The (112) surface of Zn8PbGe3Si4P16 (space group I-4) was studied in r2SCAN, where its surface energy σ equals 0.98 J/m^2. TiGe2O6 (space group P-31m) was studied in r2SCAN, where its shear modulus equals 149 GPa and its elastic modulus (E) equals 372 GPa.